Computed values

compound & space group & case & functional & remark & work function [eV] & measured \\
\hline
Ag8Sb(100) slab & I4/mmm, tetragonal & film 8.7 angstroms in thickness & optPBE-vdW & doubtful & 4.49 & - \\
TiIrCoAl(110) slab & P4mm, tetragonal & film 6.4 angstroms in thickness & PBEsol & - & 4.84 & - \\
YRhAu2(100) slab & I-4m2, tetragonal & film 12.5 angstroms in thickness & r2SCAN+SOC & - & 3.83 & - \\
RuPd2NiGe2(001) slab & P42/nmc, tetragonal & film 19.1 angstroms in thickness & HSE06 & - & 4.62 & - \\
Y4RuIr2(10-11) slab & R-3m, rhombohedral & film 8.1 angstroms in thickness & HSE06 & - & 2.64 & - \\
Ag4Zn5Al(110) slab & P4/mmm, tetragonal & film 7.9 angstroms in thickness & HSE06 & - & 4.23 & - \\
Ga2Al3 & R-3m & (10-11) surface, 5.0 Å film & PBEsol & doubtful & 4.05 & - \\
Mo2C & R-3m & (11-20) surface, 5.9 Å film & r2SCAN & - & 3.98 & Mo2C (phase not stated): work function = 4.74 eV \\
Ni2GaP & P21/c & (010) surface, 8.4 Å film & r2SCAN & - & 4.81 & - \\
Pd4AuSn(110) slab & C2/m, monoclinic & film 3.6 angstroms in thickness & r2SCAN & - & 4.58 & - \\
B3PAsSb(010) slab & Cm, monoclinic & film 5.1 angstroms in thickness & PBEsol+D3(BJ) & - & 5.26 & - \\
La2Rh2Ga & Cmce & (110) surface, 10.1 Å film & SG4 & - & 2.96 & - \\
ThCr2Si2-type SmCo2Si2(101) slab & - & film 3.6 angstroms in thickness & PBEsol & - & 4.71 & - \\
Ca3WN3(0001) slab & P63/m, hexagonal & film 7.5 angstroms in thickness & LDA & - & 2.05 & - \\
YCo2BGe(100) slab & I4mm, tetragonal & film 7.4 angstroms in thickness & PBEsol & - & 3.86 & - \\
Nb3Ir4Zn & P4/mmm & (110) surface, 4.0 Å film & HSE06 & - & 4.47 & - \\